compound; space group; system; method; remark; result
free pair of neutral lanthanum and rhenium atoms; -; lowest electronic state found, relative to the separate atoms; scalar-relativistic Hartree-Fock; not checked against measurements; "E_int at R = 0.9 Å 518.1 eV; E_int at R = 1 Å 325.7 eV"
molecule of O₂ occupying an interstice in an amorphous oxide of In and Zn in the atomic ratio 1:2; -; at a site beside a void where it rests at charge 0 as a triplet O2 molecule, with O bonded to Zn at 2.25 Å, Zn at 2.41 Å, and O bonded to no metal; HSE06 (relaxed in HSE06); "a learned potential made the glass; not checked against measurements, and a related check on crystals missed; one site in one model; includes a lasting rearrangement of the glass"; (−/2−) CTL below the CBM 0.47 eV
a-InGaZnO₄; -; "Zn atom (bonded to 4 O; to 5 O without the defect; 3.60 Å from the defect) at an O vacancy with one H 2.3 Å away (charge -1; as H on metal; the missing O was bonded to 3 In and 1 Ga; the metals nearest to the vacant site are In at 1.9 Å, In at 1.9 Å, Ga at 2.1 Å, In at 2.6 Å and Ga at 3.6 Å)"; r2SCAN meta-GGA; "such values missed their lab check; a learned potential made the glass; it may ionize in a larger cell; metals trap two of the electrons, and in HSE06 such forms are almost never as stable as charge +1"; "C_Q (e²qQ/h) of ⁶⁷Zn 30.4 MHz; EFG asymmetry parameter η 0.55"
wurtzite aluminum nitride; P6₃mc, #186; Al self-interstitial, charge +3, Cs symmetry, local vibrational mode: the highest of 2, mostly of atoms other than the defect's Al; r2SCAN meta-GGA; may lie within the host's longitudinal optical band; "harmonic vibrational frequency 924 1/cm; harmonic vibrational wavenumber after ¹⁴N → ¹⁵N isotopic substitution of one N atom near the defect 916 1/cm"
interfacial diffusion of Mn at the Cu(111)/α-Al₂O₃(0001) coincidence interface with Al termination; -; matched at 13:4 surface cells, rotated by 13.9°, Al2O3 strained by -4.2% and -4.2%; r2SCAN meta-GGA; "this method missed its lab check; an idealized interface; the cell's two interfaces act on each other across the thin layer"; energy of the segregated solute minus that at its most stable site in bulk Cu -1.10 eV
cubic yttrium oxide; -; pair made of a Ge atom occupying an Y lattice site and a F atom occupying an O lattice site, charge -1, spin 1/2, on the Y site with 6 O at a mean 2.28 Å, about C1 symmetry, nucleus: O with 1 Ge at 1.89 Å and 3 Y at 2.25 to 2.40 Å, 1.89 Å from the atom with the most spin; HSE06 hybrid DFT; -; "¹⁷O A-tensor eigenvalue of smallest magnitude 3.90 MHz; ¹⁷O principal hyperfine coupling constant (middle by magnitude) 4.12 MHz; ¹⁷O A-tensor eigenvalue of largest magnitude -15.9 MHz; core contribution to the ¹⁷O Fermi contact term 4.56 MHz"
aqueous half-reaction [Cu(NH3)3(H2O)3]³⁺ + e⁻ ⇌ [Cu(NH3)3(H2O)2]²⁺ + H2O; -; -; ωB97M-V/C-PCM//B3LYP-D4 with no outer waters and a literature proton hydration energy; the same calculation in ωB97M-V/SMD missed its lab check; standard electrode potential vs SHE 3.31 V
Zn replacing Si near the amorphous SiO₂/amorphous InGaZnO₄ interface (structural model 2); -; 5.7 Å into the amorphous SiO2 from interface 2, at a site bonded to 4 O; r2SCAN meta-GGA; "one site in one model; shallow levels aren't counted"; "stable charge state at the VBM of amorphous InGaZnO₄ 0.00 e; equilibrium charge state at E_F = E_C in a-InGaZnO₄ -2 e"